DFT results

IrFeCaGe₂ in I-4m2, no. 119 / HISS / magnetic moment: 0.67 μB/atom
Mn₇Ir in Fm-3m, no. 225, +1% uniaxial strain along [001] / MVS (remark: doubtful: the cells may be in different spin or electronic states, so their differences needn't come from the stated change) / magnetic moment: 1.69 μB/atom
InCoTiHf in P4mm, no. 99 / PBEsol / magnetic moment: 0.07 μB/atom
Mn6Ge2P in P-62m, spins ferromagnetic / SCAN+rVV10 (remark: doubtful: it relaxed to a cell whose proportions differ from the given one's by over 8%) / magnetic moment: 1.95 μB/atom
BiGd₄SbN₄ in P4/mmm, no. 123 / PBEsol+SOC / magnetic moment: 2.50 μB/atom
MnPdCoFe₃ in P3m1, no. 156 / MS-PBEl / magnetic moment: 2.26 μB/atom
Ca2FeCuO4 in Cmmm / TPSS / magnetic moment: 0.41 μB/atom
Pd₃FeMn₄ in Pmmm, no. 47, on the lattice of Mn4FeNi3 / PBEsol / magnetic moment: 1.94 μB/atom
AlFe₆Si in P-6m2, no. 187 / MS2 / magnetic moment: 1.59 μB/atom; vs experimental value: Fe3Al0.5Si0.5 (alloy): saturation moment per atom = 1.38 μB (10 K, spontaneous magnetisation, vibrating sample magnetometer)
CuMg₇O₈ in R-3m, no. 166 / r2SCAN / magnetic moment: 0.06 μB/atom
Al₆AgCo₅ in Cmmm, no. 65 / SCAN+rVV10 / magnetic moment: 0.29 μB/atom
CoTi₃S₆ in R3, no. 146, R3 order with 55% unlike pairs / v2-sregTM / magnetic moment: 0.20 μB/atom; vs experimental value: CoTi3S6 (phase not stated): saturation moment per atom = 0.05 μB (saturation moment, per intercalated metal atom)
Fe5CoNi2 in I4/mmm, -2% biaxial strain in the (001) plane / r2SCAN / magnetic moment: 2.07 μB/atom
AlB2-type CrB₂ / r2SCAN / magnetic moment: 0.67 μB/atom
CrSiO3 in Pmma, spins parallel / PBEsol+SOC / magnetic moment: 0.80 μB/atom
PbAgSm in P6₃mc, no. 186 / rMS-RPBEl / magnetic moment: 1.91 μB/atom